Simulation summary

[DFT-r2SCAN] Mg2Cu2BeSi (Ama2): total magnetic moment per atom = 0.00 μ_B/atom
[the learned potential PET-MAD, at its own relaxed structure and not DFT's] orthorhombic KAu2Te2 (Fmmm, No. 69): volume V after geometry optimisation with a machine-learned force field = 33.57 Å³ per atom, MLIP formation energy (MLIP-relaxed structures) = -0.425 eV per atom, ΔE_MLIP vs. competing phases (all phases MLIP-relaxed) = 83 meV/atom
[DFT-r2SCAN] Lu5Nb3Ir6B4 (Pmmm): theoretical density = 14.28 g/cm3, E_hull (compound itself excluded from the hull) = 56 meV/atom, E_coh = 6.89 eV per atom, density of states at the Fermi energy = 0.37 per eV per atom
[DFT-r2SCAN] triclinic NaAg2F6 (P1, No. 1): maximum atomic magnetic moment μ_max = 0.27 μB, saturation magnetization = 0.03 T, absolute spin polarisation at the Fermi level = 17 %, energy change from FM to the most stable non-FM ordering = 9 meV per magnetic atom
[a test of r2SCAN+U's magnetic order (no splitting calculated)] tetragonal MgV2O4 (I41/a, No. 88): average altermagnetic spin splitting (HSE06) = 0.000 eV
[r2SCAN+U+rVV10] triclinic FeThI5Br (P1, No. 1): maximum atomic magnetic moment μ_max = 3.63 μB, saturation magnetization = 0.00 T, energy change from FM to the most stable non-FM ordering = -1 meV per magnetic atom
[DFT-r2SCAN] LuNi2B2 (I4/mmm), no spin: G = 103 GPa, Young's modulus E = 263 GPa
[HSEsol] hexagonal Rb2Pd3S4 (P6222, No. 180): formation energy from the elements = -0.91 eV per atom
[DFT-PBE] cubic FeRuSb (F-43m, No. 216): theoretical band gap = 0.00 eV
[r2SCAN+rVV10] monoclinic Ag2HgO2 (C2/c, No. 15): total magnetic moment per atom = 0.00 μ_B/atom
[r2SCAN+U] tetragonal Na4Cr3F12 (P42/n, No. 86): formation energy from the elements = -2.97 eV per atom
[r2SCAN+rVV10] tetragonal Tl2AgAsS4 (I-42m, No. 121): volume per atom = 24.4 Å³ per atom
[DFT-r2SCAN] CaPd2AuGe (P4/nmm): G = 43 GPa, Young's modulus E = 113 GPa
[DFT-r2SCAN] orthorhombic CuC4N3 (Ima2, No. 46): formation energy from the elements = 0.43 eV per atom
[r2SCAN+D4] cubic cuprous bromide (P-43n, No. 218): formation energy from the elements = -0.19 eV per atom; vs lab value: CuBr (sphalerite, F-43m): formation enthalpy -25.1 kcal/mol (298 K)
[DFT-r2SCAN] hexagonal W2IrB7 (P-6m2, No. 187): volume per atom = 9.1 Å³ per atom
[DFT-r2SCAN] rhombohedral Tl2MnS6 (R-3, No. 148): theoretical density = 5.45 g/cm3, E_coh = 3.17 eV per atom
[DFT-r2SCAN] monoclinic LS2 (P2/c, No. 13): total magnetic moment per atom = 0.00 μ_B/atom
[PBE0] LiLuO2 (Pmmn): volume per atom = 11.9 Å³ per atom
[DFT-HSE06] V4WO13 (Pmm2): theoretical Eg^dir = 3.06 eV
[DFT-PBE] tetragonal diplatinum silicide: bulk modulus B = 207 GPa
[DFT-r2SCAN] rhombohedral Y2Fe3Ni (R-3m, No. 166): theoretical density = 6.80 g/cm3, E_coh = 4.54 eV per atom, density of states at the Fermi energy = 0.711 per eV per atom
[DFT-HSE06] triclinic NbBe2H9 (P1, No. 1): theoretical band gap = 3.52 eV
[r2SCAN+rVV10] hexagonal AgNbSe2 (P63mc, No. 186) (remark: the crystal is unstable): reaction energy for loss of selenium as a solid = 0.11 eV per atom
[DFT-r2SCAN] Ta6Fe7 mu phase: theoretical density = 13.21 g/cm3, E_hull (compound itself excluded from the hull) = -9 meV/atom, E_coh = 6.28 eV per atom, density of states at the Fermi energy = 0.78 per eV per atom
[G0W0 with spin-orbit coupling] BiCdO2Cl (P21/m): theoretical band gap = 4.55 eV
[DFT-r2SCAN] tetragonal CsSrMn2Sb4 (P4mm, No. 99): total magnetic moment per atom = 0.00 μ_B/atom
[DFT-r2SCAN] orthorhombic CuMnTe2 (Pna21, No. 33): volume per atom = 27.8 Å³ per atom
[DFT-HSE06] monoclinic CDP (P21, No. 4): theoretical band gap = 7.07 eV
[DFT-PBE] monoclinic YCCl (C2/m, No. 12): total magnetic moment per atom = 0.00 μ_B/atom
[DFT-r2SCAN] monoclinic Ag3P3H4 (C2/c, No. 15): theoretical Eg^dir = 1.90 eV
[DFT-r2SCAN] tetragonal KGa2Bi3 (P-421m, No. 113): volume per atom = 30.4 Å³ per atom